Computed values

At the HSE06 level, a pair made of an Al vacancy and a Hf dopant on an Al site in θ-Al<sub>2</sub>O<sub>3</sub> in C2/m (charge -1, spin 1/2, on the Al site with 4 O at a mean 1.77 Å and the Al site with 6 O at a mean 1.93 Å, about Cs symmetry, nucleus: O with 2 Al at 1.89 to 1.90 Å, with the most spin) shows a principal component of A(¹⁷O) with the smallest absolute value of 85.0 MHz, a principal component of A(¹⁷O) with the second-largest magnitude of 86.1 MHz, a ¹⁷O principal hyperfine coupling constant (largest in magnitude) of -315 MHz and a core-polarisation term of the isotropic ¹⁷O HFCC of 112 MHz.
According to HSE06, a pair made of a Sc dopant on a Zr site and a C dopant on an O site in monoclinic O<sub>2</sub>Zr (charge +1, spin 1, on the O site with 3 Zr at a mean 2.09 Å, about C1 symmetry, nucleus: O with 3 Zr at 2.04 to 2.13 Å, 2.74 Å from the atom with the most spin) has a principal component of A(¹⁷O) with the smallest absolute value of -4.75 MHz, a principal component of A(¹⁷O) with the second-largest magnitude of -5.01 MHz, a ¹⁷O principal hyperfine coupling constant (largest in magnitude) of -14.9 MHz and a core-polarisation term of the isotropic ¹⁷O HFCC of 2.58 MHz.
At the HSE06 level, a pair made of a Sr dopant on a Hf site and a Nb dopant on a Hf site in monoclinic HfO<sub>2</sub> (charge -2, spin 1/2, about C1 symmetry, nucleus: O with 1 Nb at 2.04 Å and 2 Hf at 2.06 to 2.12 Å, 2.04 Å from the atom with the most spin) shows a principal component of A(¹⁷O) with the smallest absolute value of -4.44 MHz, a principal component of A(¹⁷O) with the second-largest magnitude of 6.21 MHz, a ¹⁷O principal hyperfine coupling constant (largest in magnitude) of 7.79 MHz and a core-polarisation term of the isotropic ¹⁷O HFCC of 1.36 MHz.